PBE0-D3(BJ)/SMD//B3LYP-D4 predicts that the aqueous cleavage of the Si-O bond of Si(OSi(OH)3)2(OH)-OSi(OH)3 (a cluster model of SiO2) by H3PO4 (3 further explicit waters, etchant at 1 mol/L, associative path) (remark: this method missed its lab check) has a G_rel of the reactant complex (RC) at 25 °C, with the infinitely separated reactants set to zero of -10.0 kJ/mol, a first transition-state free energy referenced to the reactants at infinite separation (silicon–oxygen bond formation, 25 °C) of 65.6 kJ/mol, a ΔG(INT1, adduct) at 25 °C relative to separated reactants of 58.1 kJ/mol, a Gibbs free energy change from the isolated reactants to the second transition state (hydrogen transfer) at 25 °C of 59.8 kJ/mol, a free energy of intermediate 2 (an adduct) with respect to the isolated reactants at 25 °C of 56.0 kJ/mol and a relative Gibbs energy of TS3 (Si-O scission, 25 °C, separated reactants = 0) of 58.6 kJ/mol. r²SCAN-D4/SMD//B3LYP-D4 gives aqueous-phase scission of the Si-N linkage of the cluster SiF3-N(SiH3)2 (model for Si3N4) by H2O2, keeping the O-O bond of H2O2 unbroken (3 further explicit waters, etchant at 1 mol/L, associative path) (remark: this method missed its lab check) a G_rel of the reactant complex (RC) at 25 °C, with the infinitely separated reactants set to zero of 27.4 kJ/mol, a first transition-state free energy referenced to the reactants at infinite separation (silicon–oxygen bond formation, 25 °C) of 40.7 kJ/mol, a ΔG(INT1, adduct) at 25 °C relative to separated reactants of 12.9 kJ/mol, a Gibbs free energy change from the isolated reactants to the second transition state (hydrogen transfer) at 25 °C of 50.9 kJ/mol, a free energy of intermediate 2 (an adduct) with respect to the isolated reactants at 25 °C of 11.0 kJ/mol and a Gibbs free energy of TS3 (H transfer) relative to the separated reactants at 25 °C of 28.9 kJ/mol. PBE0-D3(BJ)/SMD//B3LYP-D4 gives the aqueous oxidation of the Ge-Ge bond of Ge(OGeH3)3-GeH3 (a cluster model of germanium under its native oxide) by peracetic acid (3 further explicit waters, etchant at 1 mol/L, multistep oxidation) (remark: this method missed its lab check) a G_rel of the reactant complex (RC) at 25 °C, with the infinitely separated reactants set to zero of 13.3 kJ/mol, a G(adduct intermediate) − G(separated reactants) at 25 °C of 37.5 kJ/mol, a TS2 free energy at 25 °C referenced to infinitely separated reactants (Ge-O bond making, Ge-Ge and O-O bond breaking, 2 H transfers) of 91.8 kJ/mol and a ΔG(separated reactants → product complex) at 25 °C of -341.3 kJ/mol. PBE0-D3(BJ)/SMD//B3LYP-D4 predicts that the breaking of the Ge-Si bond in a cluster model of SiGe, Ge(OH)3-SiH3, on reaction with HF in the aqueous phase (3 further explicit waters, etchant at 1 mol/L, associative path) (remark: this method missed its lab check) has a G_rel of the reactant complex (RC) at 25 °C, with the infinitely separated reactants set to zero of 11.8 kJ/mol. r²SCAN-D4/SMD//B3LYP-D4 predicts that the aqueous cleavage of the In-O bond of In(OH)2(H2O)-OZn(OH)(H2O)2 (a cluster model of an oxide of In, Ga, Zn or Sn, such as IGZO or ITO) by H2O2 (keeping its O-O bond) (3 further explicit waters, etchant at 1 mol/L, a path on which the metal first binds the new group) (remark: this method missed its lab check; includes the metal's uptake of water; the metal may hold too few waters; forms with a further bridge, which can be much lower, were left out) has a G_rel of the reactant complex (RC) at 25 °C, with the infinitely separated reactants set to zero of -30.1 kJ/mol, a first transition-state free energy referenced to the reactants at infinite separation (indium–oxygen bond formation, 25 °C) of -14.5 kJ/mol, a Gibbs free energy of the first intermediate (bond intact, new non-water ligand on the metal) relative to the separated reactants at 25 °C of -27.7 kJ/mol, a ΔG of the second intermediate vs. separated reactants (bond intact, new ligand other than H2O on the metal, 25 °C) of -30.4 kJ/mol, a relative Gibbs energy of TS3 (In-O scission, 25 °C, separated reactants = 0) of -0.2 kJ/mol and a ΔG(separated reactants → product complex) at 25 °C of -20.5 kJ/mol. r²SCAN-D4/SMD//B3LYP-D4 gives the aqueous cleavage of the Ge-O bond of Ge(OH)3-OSiH3 (a cluster model of SiGe's oxide) by H3PO4 (4 further explicit waters, etchant at 1 mol/L, associative path) (remark: this method missed its lab check) a G_rel of the reactant complex (RC) at 25 °C, with the infinitely separated reactants set to zero of 16.1 kJ/mol, a first transition-state free energy referenced to the reactants at infinite separation (germanium–oxygen bond formation, 25 °C) of 30.2 kJ/mol, a ΔG(INT1, adduct) at 25 °C relative to separated reactants of 11.1 kJ/mol, a Gibbs free energy change from the isolated reactants to the second transition state (hydrogen transfer) at 25 °C of 25.6 kJ/mol, a free energy of intermediate 2 (an adduct) with respect to the isolated reactants at 25 °C of 36.7 kJ/mol and a relative Gibbs energy of TS3 (Ge-O scission, 25 °C, separated reactants = 0) of 38.9 kJ/mol. r²SCAN-D4/SMD//B3LYP-D4 gives the aqueous cleavage of the Mo-O bond of MoO2(OH)-OMoO2OH (a cluster model of MoO3) by H3PO4 (no further explicit waters, etchant at 1 mol/L, a path on which the metal first binds the new group) (remark: this method missed its lab check; includes the metal's uptake of water; the metal may hold too few waters; forms with a further bridge, which can be much lower, were left out) a G_rel of the reactant complex (RC) at 25 °C, with the infinitely separated reactants set to zero of -5.9 kJ/mol, a first transition-state free energy referenced to the reactants at infinite separation (molybdenum–oxygen bond formation, 25 °C) of 0.3 kJ/mol, a Gibbs free energy of the first intermediate (bond intact, new non-water ligand on the metal) relative to the separated reactants at 25 °C of -9.7 kJ/mol, a Gibbs free energy change from the isolated reactants to the second transition state (hydrogen transfer) at 25 °C of 18.1 kJ/mol, a ΔG of the second intermediate vs. separated reactants (bond intact, new ligand other than H2O on the metal, 25 °C) of 18.9 kJ/mol and a relative Gibbs energy of TS3 (Mo-O scission, 25 °C, separated reactants = 0) of 25.3 kJ/mol. PBE0-D3(BJ)/SMD//B3LYP-D4 gives the wet-etch step in which aqueous F⁻ breaks the Si-O bond of the SiO2 cluster model Si(OSiH3)(OH)2-OSiH3 (2 further explicit waters, etchant at 1 mol/L, associative path) (remark: this method missed its lab check) a G_rel of the reactant complex (RC) at 25 °C, with the infinitely separated reactants set to zero of 2.1 kJ/mol, a first transition-state free energy referenced to the reactants at infinite separation (silicon–fluorine bond formation, 25 °C) of 25.4 kJ/mol, a G(adduct intermediate) − G(separated reactants) at 25 °C of 17.6 kJ/mol, a Gibbs energy of the Si–O cleavage transition state (TS2) at 25 °C measured from the reactants at infinite separation of 52.5 kJ/mol and a ΔG(separated reactants → product complex) at 25 °C of 17.5 kJ/mol. LC-ωPBE-D3(BJ)/SMD//B3LYP-D4 gives Si-N cleavage by F⁻(aq) + NH4⁺(aq) in Si(OH)2F-NHSiH3 (SiN cluster model) (3 further explicit waters, etchant at 1 mol/L, its parts already together, associative path) (remark: this method missed its lab check) a G_rel of the reactant complex (RC) at 25 °C, with the infinitely separated reactants set to zero of 12.3 kJ/mol, a first transition-state free energy referenced to the reactants at infinite separation (silicon–fluorine bond formation, 25 °C) of 29.2 kJ/mol, a ΔG(INT1, adduct) at 25 °C relative to separated reactants of 5.2 kJ/mol, a Gibbs free energy change from the isolated reactants to the second transition state (hydrogen transfer) at 25 °C of 28.3 kJ/mol, a free energy of intermediate 2 (an adduct) with respect to the isolated reactants at 25 °C of 17.5 kJ/mol and a ΔG(isolated reactants → TS3) at 25 °C with Si-N bond breaking and H transfer in TS3 of 22.0 kJ/mol.